Compound & Case & Functional & Remark & E$_{TS}$ − E$_{gas}$ for permeation (TS: highest point of the easiest path through the glass, gas: free-gas reference state) [eV] & Migration barrier from the lowest-energy site to the highest saddle point on the most favorable path through the glass [eV] \\
\hline
bond-switch-generated a-SiO$_2$ of normal density & one H2O molecule, at the bottleneck of one simulation cell, centered 2.47 Å from the nearest atom of the unperturbed glass, shortest guest–host contact H···O 1.75 Å & PBE0-D3(BJ) on r2SCAN+rVV10 geometries & not checked against measurements; the glass is a bond-switching model; a lower path may be missing & -0.04 & 0.40 \\